First-principles data

Q: What does revPBE give for intermetallic TaNbMo3 [R3m]?
A: The density of electronic states g(E) within roughly 0.2 eV on either side of the Fermi level is 0.524 states/eV per atom.

Task: estimate the DFT-PBE result for the (100) surface of W3Ge2Si4 [C2/m] (16.0 Å film).
Answer: density of electronic states g(E) within roughly 0.2 eV on either side of the Fermi level 0.507 states/eV per atom

Q: What does DFT-PBE give for the titanium molybdenum carbide TiMoC [P3m1]?
A: The density of electronic states g(E) within roughly 0.2 eV on either side of the Fermi level is 0.632 states/eV per atom, the Fermi velocity averaged over the Fermi surface is 1.981 10⁵ m/s, the elastic modulus C11 is 397.9 GPa, the elastic modulus C12 is 147.5 GPa, the elastic modulus C13 is 114.2 GPa and the elastic modulus C33 is 396.8 GPa.

Q: What does DFT-r2SCAN give for a freestanding sheet of 2H-tantalum disulfide (3-layer)?
A: The density of electronic states g(E) within roughly 0.2 eV on either side of the Fermi level is 0.721 states/eV per atom.

Q: What does DFT-PBEsol give for a (001)-oriented CrB-type calcium monosilicide surface (3.9 Å thick)?
A: The density of electronic states g(E) within roughly 0.2 eV on either side of the Fermi level is 1.213 states/eV per atom.

Task: estimate the DFT-PBE result for a (10-10)-oriented NiAs-type SnCu surface [P63/mmc] (10.9 Å thick) (remark: doubtful).
Answer: density of electronic states g(E) within roughly 0.2 eV on either side of the Fermi level 0.454 states/eV per atom

Task: estimate the DFT-PBEsol result for the (001) surface of CoCuTe4 [P21/c] (9.5 Å film).
Answer: density of electronic states g(E) within roughly 0.2 eV on either side of the Fermi level 0.680 states/eV per atom

Q: What does DFT-PBE give for B27 titanium monosilicide?
A: The density of electronic states g(E) within roughly 0.2 eV on either side of the Fermi level is 0.295 states/eV per atom.